First-principles data

Rh2Ge on BeTe(001) was studied in r2SCAN with HSE06 band edges (remark: this method failed a lab check: a barrier's change between two contacts on one III–V crystal; this method failed a lab check: a barrier's change between two nitrides or other such compounds on Si or Ge), where its n-type Schottky barrier height equals 2.03 eV and its p-type Schottky barrier height equals 0.38 eV. the interface between Sc₃FeC₄ and BP(001) was studied in r2SCAN with HSE06 band edges (remark: this method failed its lab check), where its n-type Schottky barrier height equals 0.91 eV and its p-type Schottky barrier height equals 1.04 eV. CoAl on ZnO(10-10) was studied in r2SCAN with HSE06 band edges (remark: this method failed its lab check), where its n-type Schottky barrier height equals -0.12 eV and its p-type Schottky barrier height equals 2.62 eV. Within r2SCAN+rVV10 with HSE06 band edges, Ni₃B(011)/LiCl(100) (remark: this method failed a lab check: a barrier's change between two metals on one substrate) is found to have an n-type Schottky barrier height of 3.88 eV and a p-type Schottky barrier height of 4.01 eV. the interface between Nb and BP(001) was studied in r2SCAN with HSE06 band edges (remark: this method failed a lab check: a barrier's change between two contacts on one III–V crystal; this method failed a lab check: a barrier's change between two nitrides or other such compounds on Si or Ge), where its n-type Schottky barrier height equals 0.73 eV and its p-type Schottky barrier height equals 1.21 eV. Hf₃Te₂(001)/Cu₃VSe₄(100) was studied in r2SCAN+rVV10 with HSE06 band edges (remark: this method failed a lab check: a barrier's change between two metals on one substrate), where its n-type Schottky barrier height equals 0.97 eV and its p-type Schottky barrier height equals 0.73 eV. Within r2SCAN with HSE06 band edges, the interface between RhSi and Si(111), with Mg segregated at the interface (remark: this method failed its lab check) is found to have an n-type Schottky barrier height of 0.70 eV and a p-type Schottky barrier height of 0.42 eV. Pm-3m RuAl(110) on Pm-3m CsCl(110) was studied in r2SCAN+rVV10 with HSE06 band edges (remark: this method failed a lab check: a barrier's change between two metals on one substrate), where its n-type Schottky barrier height equals 2.29 eV and its p-type Schottky barrier height equals 4.30 eV.